Computed values

a free-standing (001) film of 6 cation layers cut from antipolar orthorhombic (Pbca) HfO2, indexed on a 10.0 × 5.2 × 5.0 Å cell, bare, doped with 1 Si for Hf per 52 Å² cell, dopants in the second cation layer by one-shot HSE06 on r2SCAN+rVV10 orbitals and geometries (remark: not checked against measurements; includes a lasting rearrangement of the host; the k-mesh can miss a band edge) -> ionization potential (IP) at the face nearest the dopants 7.50 eV, ionisation potential of the surface furthest from the dopants 7.85 eV, E_EA at the dopant-side face 2.27 eV, E_vac − E_CBM at the far surface 2.61 eV, calculated band gap E_g (counting any surface states) 5.24 eV
amorphous SiOC (9 at.% C, no H, modeled as Si42C10O64), reaction Si-C + CH3OH → Si-OCH3 + H-C of one molecule with one Si-C bond, at one 1.94 Å Si–C bond selected for a low transition-state energy, attacked Si coordinated by 3 O and 1 C, leaving C by 4 Si at 106°, 110° and 114° to that bond by PBE0-D3(BJ) on r2SCAN+rVV10 geometries (remark: not checked against measurements; the glass is a bond-switching model) -> reactant complex energy with respect to the isolated molecule and the empty glass -0.65 eV
the aqueous cleavage of the B-O bond of B(OH)2-OSi(OH)3 (a cluster model of borosilicate glass) by OH⁻, 1 further explicit water, etchant at 1 mol/L, associative path by ωB97M-V/SMD//B3LYP-D4 (remark: this method missed its lab check; the change with temperature is unreliable; with so few waters the barrier may be far off) -> free energy of activation ΔG_act (80 °C, max. rise from reactants or any prior minimum) 47.5 kJ mol⁻¹, log₁₀(k_TST/s⁻¹) per bond (80 °C, [etchant] = 1 M) 5.8
orthorhombic Pca2₁ Hf0.5Zr0.5O2, (011) film under -2% biaxial strain, one quasirandom Hf16Zr16O64 supercell, lowest of the unconstrained polarization-reversal paths found, 32 f.u. reversed by HSE06 on r2SCAN+rVV10 geometries -> calculated band gap E_g (at the transition state) 5.76 eV
wurtzite ZnO in P63mc, P on O's site, net spin 1 μB at charge 0 and 0 μB at charge -1 by DD-r2SCAN (remark: such values missed their lab check) -> classical (Franck-Condon) emission energy for radiative electron capture at charge 0 0.43 eV, vertical photoionisation energy for electron release from charge state -1 1.75 eV, vertical emission energy for radiative hole capture at charge state -1 1.60 eV, vertical photoionisation energy for hole release from charge state 0 2.92 eV
reaction Ni(EtCp)2(g) + Si2H6(g) → NiSi2(s) + 2 cyclo[C(CHCH3)CHCHCHCH](g) + 4 H2(g) by ωB97M-V with measured sublimation enthalpies and rev-vdW-DF2's formation energy of the solid (remark: this method missed its lab check) -> reaction enthalpy at 298 K 0.02 eV
alpha-Ti in P63/mmc, Ni on Ti's site next to a vacancy of Ti, in the lowest form on its migration path by PBEsol (remark: a rival form or path lies close; this method missed its lab check) -> trace of the relaxation volume tensor -15.5 Å³
HfZrO4 in Pc, F on O's site next to Y on Zr's site, polar orthorhombic phase, Hf and Zr in alternate (001) planes, charge +1, spin 1/2, on the O site with 1 Hf and 2 Zr at a mean 2.11 Å, about C1 symmetry, nucleus: Hf with 7 O at 2.09 to 2.24 Å, 2.12 Å from the atom with the most spin by HSE06 (remark: a lower, rearranged state exists) -> atomic spin population (Voronoi partitioning) -0.010 electrons, PAW-sphere s spin population of the atom -0.001 electrons, p-orbital spin population in the atom's PAW sphere -0.001 electrons, d contribution to the site's PAW-sphere spin magnetisation -0.010 electrons
Zn4SeS3 in P-43m, B on Se's site, an ordered alloy by r2SCAN with HSE06 band edges (remark: the host's gap may be too narrow) -> (+1/+3) thermodynamic transition level above the valence band edge 1.03 eV, (+1/+3) thermodynamic transition level below the conduction band edge 2.00 eV, (−2/−1) thermodynamic transition level above the valence band edge 2.32 eV, (−2/−1) thermodynamic transition level below the conduction band edge 0.71 eV
shorted metal-ferroelectric-metal structure of Pca2_1 Hf0.5Zr0.5O2(001) with Zr(0001) as top and bottom electrodes, 8 cation planes thick, ordered alloy, hcp Zr strained to fit the film, abrupt single-domain model, polarization counted from cubic fluorite, polarized from bottom to top, with one O moved from the film's outermost layer into the electrode at the bottom interface, one per 79 Å², neutral cell by PBEsol on r2SCAN+rVV10 geometries (remark: the same calculation in r2SCAN+rVV10 missed its lab check; the electrode is strained by up to 6.6%; an electrode reconstructed) -> ΔE for O transfer (film → electrode) -0.17 eV
SiO2 (amorphous, densified), reaction Si-O + HCl → Si-Cl + H-O of one molecule with one Si-O bond, one site chosen for a low-lying TS, d(Si–O) = 1.65 Å, ∠Si–O–Si = 116°, 4 O on the attacked Si, 2 Si on the leaving O by r2SCAN on r2SCAN+rVV10 geometries (remark: barely checked against measurements; the glass is a bond-switching model; probably about 0.2 eV too low, to judge by coupled cluster on molecules) -> relative TS energy ΔE_TS (w.r.t. the gas-phase reactant and guest-free glass) 1.04 eV, E_TS − E(lowest state of the molecule beside the bond) 1.17 eV
isolated Bi adatom on the bare TiC(100) surface by r2SCAN+rVV10 -> shortest interatomic distance to C at the equilibrium adsorption site (lowest in energy) 2.46 angstrom, height above the topmost atom of the clean surface at the most stable adsorption site 2.07 angstrom, Bader charge in the most favourable adsorption site 0.26 e, adatom local spin magnetic moment, magnitude, by Hirshfeld analysis at the energetically most favorable site 0.00 μB
S on Si's site with added H near the interface of SiO2 on Si0.75Ge0.25(001) strained to Si, 3.9 Å into the Si0.75Ge0.25 from interface 1 by HISS (remark: one site in one model; not checked against measurements) -> energy required to remove the H atom to a free neutral atom at fixed defect charge +1 2.92 eV, energy required to remove the H atom to a free neutral atom at fixed defect charge 0 2.72 eV, energy released on binding a free H atom when E_F lies at the top of the Si0.75Ge0.25 valence band 2.85 eV, H binding energy E_b (free-atom reference, positive if bound, E_F at Si0.75Ge0.25 midgap) 2.92 eV, H binding energy E_b (free-atom reference, positive if bound, E_F at the Si0.75Ge0.25 CBM) 2.72 eV
Ga-Zn-O in the amorphous phase (Ga:Zn at. ratio 1:2), Zn atom (bonded to 4 O at 1.92 to 2.09 Å), defect-free quenched configuration #6 by LAK on r2SCAN geometries (remark: such values missed their lab check; a learned potential made the glass) -> ⁶⁷Zn C_Q 35.6 MHz
dissociation of adsorbed H2O into OH* and H* on Ru(0001) bearing 1.3 2,4-dimethylpentadienyl per nm², 1.59 nm² cell, dmpd: 2,4-dimethylpentadienyl by rev-vdW-DF2 -> TS O···H distance (bond cleavage) 1.45 angstrom, transition-state imaginary-mode wavenumber with immobile slab atoms, sign dropped 1103 1/cm, net Bader charge of the adsorbate at the transition state -0.41 e, ΔZPE‡ (forward) -0.20 eV
gaseous HO2, name: hydroperoxyl radical by G0W0@ωB97X-D3(BJ)//ωB97X-D3(BJ) (remark: not checked against measurements) -> vertical ionization energy from occupied level 1 (counted from the HOMO, degenerate levels as one) 11.6 eV, vertical ionization energy from occupied level 2 (counted from the HOMO, degenerate levels as one) 12.2 eV, vertical ionization energy from occupied level 3 (counted from the HOMO, degenerate levels as one) 15.3 eV, vertical ionization energy from occupied level 4 (counted from the HOMO, degenerate levels as one) 16.9 eV, vertical ionization energy from occupied level 5 (counted from the HOMO, degenerate levels as one) 17.5 eV, vertical ionization energy from occupied level 6 (counted from the HOMO, degenerate levels as one) 19.3 eV